According to transition-state theory on rev-vdW-DF2//r²SCAN+rVV10, the reaction HfCp(NMe2)3 → Hf(C5H5)(NMe2)2* + NMe2* (opening one of the surface's Si-O bonds; HfCp(NMe2)3 = (cyclopentadienyl)tris(dimethylamido)hafnium) on amorphous SiO2 slab terminated by 4.1 F per nm² (1.45 nm² surface unit cell, gas-phase pressure of 10 Pa) (remark: this method missed its lab check on sticking probabilities; one patch of a glass that a learned potential made; the product can fall back, so it assumes a further step that takes 1 s; the slab has a lower form; with estimated vibrations) has a log10 of the net rate per site in s⁻¹, ignoring competing reactions (150 °C) of -2.1, a log10 of the net rate per site in s⁻¹, ignoring competing reactions (250 °C) of -5.2, a log10 of the net rate per site in s⁻¹, ignoring competing reactions (350 °C) of -7.3 and a log10 of the net rate per site in s⁻¹, ignoring competing reactions (450 °C) of -8.7.